First-principles data

1. TaNb3Co4Si4 (P-43m): M06-SX calculated band gap 1.85 eV
2. VFe2Al (Fm-3m): WC density of states within about 0.2 eV of the Fermi level 0.111 states/eV per atom
3. tetragonal AuRu₂Y₃ (P4/mmm, no. 123), +3% uniaxial strain along [100], other dimensions held: DFT-r2SCAN lowest optical phonon at the zone centre (negative if imaginary) 56.15 cm⁻¹
4. MnPt (P4/mmm): optB88-vdW net moment 0.00 μB per atom
5. CaAlBiO (P63mc): PET-MAD-S 1.6+D3(BJ) (machine-learned potential) bulk modulus 56 GPa
6. monoclinic Zn₅S₂SeTe₂ (Cm, no. 8), +1% biaxial strain in the (001) plane: SevenNet-0 (machine-learned potential) (remark: without LO-TO splitting) top optical phonon 253 cm⁻¹
7. CuAl2-type FeGe₂, -1.6% uniaxial strain along [001]: DFT-r2SCAN density of states within about 0.2 eV of the Fermi level 0.390 states/eV per atom, spin polarisation near the Fermi level -6.99 %, largest spin moment on one atom 1.962 μB, energy relative to the unstrained cell 2.906 meV/atom, uniaxial stress, positive in tension -4.263 GPa [measured: unstrained FeGe2 (I4/mcm): ordered moment = 1 μB (for Fe, 4.2 K, approximate)]
8. tetragonal ZnMoNb₂ (P4/mmm, no. 123), -0.75% uniaxial strain along [110]: DFT-r2SCAN (remark: doubtful) mean Fermi velocity 4.174 10⁵ m/s